Computed values

Formula & Case & Theory & Remark & Result \\
\hline
oxidative attack of aqueous peroxyacetic acid on the Si–Ge bond of the Si(OSiH3)2(GeH3)-GeH3 cluster used to model SiGe below its native oxide & stepwise oxidation mechanism, 3 additional explicit waters, etchant concentration 1 mol/L & LC-ωPBE-D3(BJ)/SMD//B3LYP-D4 & this method missed its lab check; ωB97M-V's barriers for Ge and SiGe are far above those from measured etch rates & Δ‡G at 25 °C (greatest increase from the reactants or any preceding local minimum) 94.4 kJ/mol; log10(k_Eyring/s⁻¹) per bond at 25 °C with 1 mol/L etchant -3.8 \\
reaction of the silicon oxynitride model cluster Si(OSiH3)(NH2)2-NHSiH3 with aqueous F⁻ to break the Si–N bond & plus 3 explicit H2O, etchant conc. 1 M, proceeding associatively & PBE0-D3(BJ)/SMD//B3LYP-D4 & this method missed its lab check; ωB97M-V's Si-N barriers are far below those from measured etch rates & Δ‡G at 25 °C (greatest increase from the reactants or any preceding local minimum) 78.1 kJ/mol; log10(k_Eyring/s⁻¹) per bond at 25 °C with 1 mol/L etchant -0.9 \\
the aqueous cleavage of the Si-N bond of SiF3-N(SiH3)2 (a cluster model of silicon nitride) by HF & 3 further explicit waters, etchant at 1 mol/L, associative path & DLPNO-CCSD(T)/CBS//B3LYP-D4 plus ωB97M-V/SMD solvation & this method missed its lab check; ωB97M-V's Si-N barriers are far below those from measured etch rates & Δ‡G at 25 °C (greatest increase from the reactants or any preceding local minimum) 46.1 kJ/mol; log10(k_Eyring/s⁻¹) per bond at 25 °C with 1 mol/L etchant 4.7 \\
the aqueous cleavage of the Hf-O bond of Hf(OH)3-OZr(OH)3 (a cluster model of doped or mixed HfO2) by water & 3 further explicit waters, in pure water, hydrolysis & LC-ωPBE-D3(BJ)/SMD//B3LYP-D4 & this method missed its lab check; the metal has fewer neighbors than in many solids, so may react far more easily than its film; the metal may hold too few waters; ωB97M-V's barriers on metals are below measured ones; forms with a further bridge, which can be much lower, were left out & Δ‡G at 25 °C (greatest increase from the reactants or any preceding local minimum) 59.9 kJ/mol; log10 of the reaction rate per bond in 1/s from the Eyring equation for pure water at 25 °C 2.3 \\
aqueous-phase Ge-O bond scission by HF in the SiGe oxide model cluster Ge(OH)2F-OSiH3 & plus 3 explicit H2O, etchant conc. 1 M, proceeding associatively & ωB97M-V/C-PCM//B3LYP-D4 & this method missed its lab check & Δ‡G at 25 °C (greatest increase from the reactants or any preceding local minimum) 33.6 kJ/mol; log10(k_Eyring/s⁻¹) per bond at 25 °C with 1 mol/L etchant 6.9 \\
aqueous scission of the silicon–oxygen bond in Si(OSiH3)(OH)2-OH (a molecular model for SiO2) by HF in the presence of H3O⁺ & associative alternative to the most favorable pathway found, 1 M etchant as a preformed complex, 3 added explicit waters & ωB97M-V/C-PCM//B3LYP-D4 & this method missed its lab check & Δ‡G at 25 °C (greatest increase from the reactants or any preceding local minimum) 76.9 kJ/mol \\
H3PO4-assisted hydrolysis of the Si–O bond in the silicon oxynitride cluster model Si(NH2)2(OH)-OSiH3 in aqueous solution & plus 3 explicit H2O, etchant conc. 1 M, proceeding associatively & r2SCAN-D4/SMD//B3LYP-D4 & this method missed its lab check; probably overstates the barrier, as another protonated group would leave first & Δ‡G at 25 °C (greatest increase from the reactants or any preceding local minimum) 51.3 kJ/mol; log10(k_Eyring/s⁻¹) per bond at 25 °C with 1 mol/L etchant 3.8 \\
Si-O bond breaking by F⁻(aq) in SiO2 modeled as a Si(OSiH3)3-OSiH3 cluster & plus 3 explicit H2O, etchant conc. 1 M, proceeding associatively & ωB97M-V/SMD//B3LYP-D4 & this method missed its lab check & Δ‡G at 25 °C (greatest increase from the reactants or any preceding local minimum) 79.2 kJ/mol; log10(k_Eyring/s⁻¹) per bond at 25 °C with 1 mol/L etchant -1.1; log k_2 (Eyring, per bond, k_2 in M⁻¹ s⁻¹, 25 °C, infinite dilution) -1.1 \\
reaction of NH3 with GeH2(SiH3)–SiH3 (model compound for SiGe) that cleaves the Ge–Si linkage in aqueous solution & 3 additional explicit water molecules, 1 M etchant, direct pathway without adduct formation & LC-ωPBE-D3(BJ)/SMD//B3LYP-D4 & this method missed its lab check; ωB97M-V's barriers for Ge and SiGe are far above those from measured etch rates & Δ‡G at 25 °C (greatest increase from the reactants or any preceding local minimum) 180.2 kJ/mol; log10(k_Eyring/s⁻¹) per bond at 25 °C with 1 mol/L etchant -18.8 \\
aqueous oxidation of the Si-B bond of SiH2(OH)-BH3⁻ (a cluster model of boron-doped silicon) by H2O2 & oxidation in a single elementary step, 1 molar etchant, 3 more waters included explicitly & r2SCAN-D4/SMD//B3LYP-D4 & this method missed its lab check; B3LYP-D4 and ωB97M-V disagree, so the saddle may be misplaced & Δ‡G at 25 °C (greatest increase from the reactants or any preceding local minimum) 76.3 kJ/mol; log10(k_Eyring/s⁻¹) per bond at 25 °C with 1 mol/L etchant -0.6 \\
aqueous cleavage of the Hf-O bond of Hf(OH)3-OTi(OH)3 (a cluster model of doped or mixed HfO2) by HF2⁻ & extra explicit H2O: 3, etchant: 1 mol/L, path: alternative to lowest found, mechanism: metal binds incoming group first & LC-ωPBE-D3(BJ)/SMD//B3LYP-D4 & this method missed its lab check; the vibrations don't confirm a saddle; the metal has fewer neighbors than in many solids, so may react far more easily than its film; the metal may hold too few waters; ωB97M-V's barriers on metals are below measured ones; forms with a further bridge, which can be much lower, were left out & Δ‡G at 25 °C (greatest increase from the reactants or any preceding local minimum) 76.2 kJ/mol \\
the aqueous cleavage of the Ga-As bond of Ga(OH)2(H2O)-AsH2 (a cluster model of GaAs) by H2SO4 & 3 further explicit waters, etchant at 1 mol/L, its parts already together, an alternative to the lowest path found, a path on which the metal first binds the new group & ωB97M-V/C-PCM//B3LYP-D4 & this method missed its lab check; the vibrations don't confirm a saddle; the metal has fewer neighbors than in many solids, so may react far more easily than its film; the metal may hold too few waters; ωB97M-V's barriers on metals are below measured ones & Δ‡G at 25 °C (greatest increase from the reactants or any preceding local minimum) 81.9 kJ/mol \\
Si-O bond breaking by F⁻(aq) in SiO2 modeled as a Si(OH)F2-OSi(OH)3 cluster & plus 3 explicit H2O, etchant conc. 1 M, proceeding associatively & r2SCAN-D4/SMD//B3LYP-D4 & this method missed its lab check & Δ‡G at 25 °C (greatest increase from the reactants or any preceding local minimum) 59.8 kJ/mol; log10(k_Eyring/s⁻¹) per bond at 25 °C with 1 mol/L etchant 2.3 \\
neutral hydrolysis of the Zr–N bond of Zr(OH)3-NH2 (a model cluster for the oxidized zirconium nitride surface) in water & model with 3 extra explicit waters, bond hydrolysis in pure water & PBE0-D3(BJ)/SMD//B3LYP-D4 & this method missed its lab check; the metal has fewer neighbors than in many solids, so may react far more easily than its film; the metal may hold too few waters; ωB97M-V's barriers on metals are below measured ones & Δ‡G at 25 °C (greatest increase from the reactants or any preceding local minimum) 43.2 kJ/mol; log10 of the reaction rate per bond in 1/s from the Eyring equation for pure water at 25 °C 5.2 \\
the aqueous cleavage of the Si-O bond of SiF3-OSi(OH)3 (a cluster model of SiO2) by water (helped by H2PO4⁻) & 3 further explicit waters, etchant at 1 mol/L, associative path & ωB97M-V/SMD//B3LYP-D4 & this method missed its lab check; a lower path may exist & Δ‡G at 25 °C (greatest increase from the reactants or any preceding local minimum) 45.6 kJ/mol; log10(k_Eyring/s⁻¹) per bond at 25 °C with 1 mol/L etchant 4.8; log k_2 (Eyring, per bond, k_2 in M⁻¹ s⁻¹, 25 °C, infinite dilution) 9.3 \\
breaking of the silicon-silicon bond in SiH2(SiH3)-SiH3 (a molecular model of silicon) by the H2F3⁻ ion in water & plus 3 explicit H2O, etchant conc. 1 M, proceeding associatively & ωB97M-V/C-PCM//B3LYP-D4 & this method missed its lab check & Δ‡G at 25 °C (greatest increase from the reactants or any preceding local minimum) 107.3 kJ/mol; log10(k_Eyring/s⁻¹) per bond at 25 °C with 1 mol/L etchant -6.0 \\
oxidation of the Si–Ge bond in the SiGe cluster model SiH2(GeH3)-GeH3 by HO2⁻ in water & stepwise oxidation mechanism, 3 additional explicit waters, etchant concentration 1 mol/L & ωB97M-V/SMD//B3LYP-D4 & this method missed its lab check; ωB97M-V's barriers for Ge and SiGe are far above those from measured etch rates & Δ‡G at 25 °C (greatest increase from the reactants or any preceding local minimum) 57.0 kJ/mol; log10(k_Eyring/s⁻¹) per bond at 25 °C with 1 mol/L etchant 2.8; log k_2 (Eyring, per bond, k_2 in M⁻¹ s⁻¹, 25 °C, infinite dilution) 2.8 \\
the aqueous cleavage of the Si-O bond of Si(OSiH3)2(OH)-OSiH3 (a cluster model of SiO2) by water (helped by H3PO4) & 3 further explicit waters, etchant at 1 mol/L, an alternative to the lowest path found, associative path & ωB97M-V/SMD//B3LYP-D4 & this method missed its lab check & Δ‡G at 25 °C (greatest increase from the reactants or any preceding local minimum) 92.0 kJ/mol \\
Si–O bond scission in Si(CH3)(OH)2–OSiH3 (low-k SiCOH cluster model) by HF together with H3O⁺ in water & 1 M pre-complexed etchant, +3 explicit H2O, associative route & LC-ωPBE-D3(BJ)/SMD//B3LYP-D4 & this method missed its lab check & Δ‡G at 25 °C (greatest increase from the reactants or any preceding local minimum) 65.9 kJ/mol; common logarithm of the transition-state theory (TST) rate per bond per second with 1 molar pre-associated etchant at 25 °C 1.2 \\
the aqueous cleavage of the Si-N bond of Si(NH2)(OH)2-N(SiH3)2 (a cluster model of silicon nitride) by HF2⁻ & 3 further explicit waters, etchant at 1 mol/L, an alternative to the lowest path found, associative path & ωB97M-V/SMD//B3LYP-D4 & this method missed its lab check; ωB97M-V's Si-N barriers are far below those from measured etch rates & Δ‡G at 25 °C (greatest increase from the reactants or any preceding local minimum) 63.9 kJ/mol \\
Si-N bond-breaking reaction in wet etching of silicon nitride (modeled as a Si(NHSiH3)2(OH)-NHSiH3 cluster) by aqueous HF2⁻ with NH4⁺ & 1 M pre-complexed etchant, +3 explicit H2O, associative route & r2SCAN-D4/SMD//B3LYP-D4 & this method missed its lab check; ωB97M-V's Si-N barriers are far below those from measured etch rates & Δ‡G at 25 °C (greatest increase from the reactants or any preceding local minimum) 51.9 kJ/mol; common logarithm of the transition-state theory (TST) rate per bond per second with 1 molar pre-associated etchant at 25 °C 3.7 \\
aqueous cleavage of the Si-O bond of SiF3-OB(OH)3⁻ (a cluster model of borosilicate glass) by acid hydrolysis with H3O⁺ & plus 3 explicit H2O, etchant conc. 1 M, proceeding associatively & PBE0-D3(BJ)/SMD//B3LYP-D4 & this method missed its lab check & Δ‡G at 25 °C (greatest increase from the reactants or any preceding local minimum) 28.3 kJ/mol; log10(k_Eyring/s⁻¹) per bond at 25 °C with 1 mol/L etchant 7.8 \\
reaction of Si(NH2)3-NHSi(OH)3 (SiN cluster model) with liquid water to break the Si-N bond & 3 additional explicit water molecules, pure water, associative pathway, not the lowest one found & LC-ωPBE-D3(BJ)/SMD//B3LYP-D4 & this method missed its lab check; ωB97M-V's Si-N barriers are far below those from measured etch rates & Δ‡G at 25 °C (greatest increase from the reactants or any preceding local minimum) 61.7 kJ/mol \\
Ge-H bond breaking on germanium with H2O as the attacking species (GeH(GeH3)2-H cluster, aq.) & no further explicit waters, etchant at 1 mol/L, direct path with no adduct & LC-ωPBE-D3(BJ)/SMD//B3LYP-D4 & this method missed its lab check; ωB97M-V's barriers for Ge and SiGe are far above those from measured etch rates & Δ‡G at 25 °C (greatest increase from the reactants or any preceding local minimum) 222.2 kJ/mol; log10 of the reaction rate per bond in 1/s from the Eyring equation for pure water at 25 °C -26.1 \\